{"formula": "GeS", "case": "sheet, -1% biaxial strain in its plane", "xc": "DFT-PBE", "electron affinity χ [eV]": 3.37}
{"formula": "SnGeSe2", "case": "sheet", "xc": "DFT-r2SCAN", "remark": "doubtful: it relaxed to a cell whose proportions differ from the given one's by over 8%", "electron affinity χ [eV]": 3.68}
{"formula": "ordered VS1.5Se0.5", "case": "sheet, +4% biaxial strain in its plane", "xc": "HSEsol", "remark": "doubtful: this k-mesh is coarse for a metal", "electron affinity χ [eV]": 6.21}
{"formula": "SnSSe", "case": "sheet", "xc": "HSE06@PBE", "remark": "doubtful", "electron affinity χ [eV]": 4.92}
{"formula": "WMoS2Te2", "case": "sheet", "xc": "DFT-PBEsol", "remark": "doubtful", "electron affinity χ [eV]": 3.28}
{"formula": "Sn2PtS4Se2", "case": "sheet, +0.8% biaxial strain in its plane", "xc": "DFT-PBEsol", "electron affinity χ [eV]": 4.84}
{"formula": "ordered W0.5Mo0.5SSe", "case": "sheet", "xc": "revPBE", "remark": "doubtful", "electron affinity χ [eV]": 3.59}
{"formula": "Sn2Ge2SeTe3", "case": "sheet, +1.6% biaxial strain in its plane", "xc": "DFT (LDA)", "remark": "doubtful", "electron affinity χ [eV]": 3.99}
{"formula": "SnHfS4", "case": "sheet, on the lattice of SnPtS4", "xc": "DFT-PBE", "electron affinity χ [eV]": 6.10}
{"formula": "ordered W0.5Mo0.5Te2", "case": "sheet", "xc": "DFT-r2SCAN", "electron affinity χ [eV]": 3.85}
{"formula": "BiAsSe2Te", "case": "sheet, +2% biaxial strain in its plane", "xc": "HSE03", "remark": "doubtful", "electron affinity χ [eV]": 5.23}
{"formula": "ordered Hg0.5Zn0.5I2", "case": "sheet", "xc": "PBE+D3(BJ)", "electron affinity χ [eV]": 4.20}